Q: What does r2SCAN on r2SCAN+rVV10 geometries give for an antipolar Pbca Hf₀.₅Zr₀.₅O₂ (001) slab in vacuum (6 cation layers) (bare slab biaxially strained by +1.5%, Hf and Zr on alternating cation planes, indices based on a 10.0 × 5.2 × 5.1 Å unit cell) (remark: not checked against measurements; it may have no barrier to the lower form; only metastable)?
A: The E_surf (mean of both faces, relative to the equally strained crystal) is 1.81 J m⁻², the total energy minus that of the strain-free bulk P21/c structure is 566.7 meV per cation and the magnitude of the vacuum potential step across the slab is 0.00 eV.

Task: estimate the r2SCAN on r2SCAN+rVV10 geometries result for a substrate-free HfO₂ film 2 cation layers thick, cut parallel to the (111) plane of the non-polar Pbcn crystal (indices defined for lattice constants 4.9, 5.7, 5.2 Å, nothing adsorbed) (remark: not checked against measurements; it may have no barrier to the lower form; only metastable).
Answer: E_surf (mean of both faces) 1.46 J m⁻², energy above the bulk monoclinic (P21/c) polymorph 1190.6 meV per cation and magnitude of the vacuum potential step across the slab 0.00 eV